BaMoF6 (R-3) by r²SCAN+U => electron effective mass in the ab plane 49 m_e, effective mass of electrons along the crystallographic c axis 22 m_e
Bi2MoO6 (I-42m) by r2SCAN meta-GGA => splitting of the top two valence bands 0.02 eV
triclinic KV₂(P₂O₇)₂ (P1̄, #2) by r²SCAN+U => N(EF) 0.13 per eV per atom
SmRu2 (Fd-3m) by r2SCAN meta-GGA => per-atom electron population of the occupied Sm(5d) states 2.2, barycentre of the filled part of the Sm 5d band referenced to the Fermi energy -2.24 eV, per-atom electron population of the occupied Ru(4d) states 7.2, barycentre of the filled part of the Ru 4d band referenced to the Fermi energy -2.28 eV
monoclinic RbTlZnI₄ (P2₁/m, #11) by r²SCAN+rVV10 => formation energy per atom -1.0 eV/atom
monoclinic MnF₃·3H₂O (P2₁/c, #14) by r²SCAN+U+rVV10 => magnetic transition temperature (MFA) 14 K, Curie–Weiss temperature 14 K, spin-wave bandwidth 3.6 meV, spin-wave exchange stiffness D 1.6 meV Å², exchange constant A 0.02 pJ/m
hexagonal Sc₆CoAl₂ (P6̄2m, #189) by r2SCAN meta-GGA => reflectivity at 450 nm 45 %, reflectivity at 550 nm 46 %, reflectivity at 633 nm 49 %, reflectivity at 650 nm 50 %
orthorhombic BiGa₂OF₇ (Imm2, #44) by r2SCAN meta-GGA => bulk modulus B0 68 GPa
triclinic C₁₂H₃₆AgBiI₁₂N₄ (P1̄, #2) by r²SCAN shifted to the HSE06 gap + spin-orbit coupling => calculated absorption threshold measured from the band-gap energy 0.01 eV, absorption threshold for vertical transitions at α = 10 μm⁻¹ 2.41 eV, direct absorption coefficient at 589 nm 2.3 per μm, theoretical maximum power conversion efficiency of a 0.5 μm thick solar cell from direct absorption 20.9 %
Sr2Ni4ZnAs3 (P-4m2) by r2SCAN meta-GGA => shear modulus μ 47.1 GPa, Young's modulus E 122 GPa, Poisson ratio (ν) 0.30, calculated density 6.86 g/cm³, bulk modulus 100 GPa, universal anisotropy index (5G_V/GR + KV/KR − 6) 0.41
cubic Laves phase cerium dialuminide by r2SCAN meta-GGA => per-atom electron population of the occupied Ce(5d) states 2.4, barycentre of the filled part of the Ce 5d band referenced to the Fermi energy -2.07 eV, per-atom electron population of the occupied Ce(4f) states 1.1, barycentre of the filled part of the Ce 4f band referenced to the Fermi energy -0.43 eV, per-atom electron population of the occupied Al(3p) states 2.0, barycentre of the filled part of the Al 3p band referenced to the Fermi energy -2.87 eV
cubic CrPd₃H (Pm3̄m, #221) by r2SCAN meta-GGA => volume 12 Å³/atom